## skutterudite iridium triantimonide, electron carriers
r2SCAN+SOC results
remark: The undoped crystal's own electrons and holes change the coefficient by 10 μV/K or more up to 10¹⁸ per cm³ at 600 K and up to 10¹⁹ at 900 K, and the second set's often at heavier doping and lower temperature too. Those values, of which some even have their sign reversed, hang on the gap, and on giving electrons and holes the same relaxation time. HSE06 gives these bands a gap of 0.70 eV
highest power factor over relaxation time (with a coefficient of at least 100 microvolt per K, 300 K): 4.9 ×10¹⁰ W/(m K² s)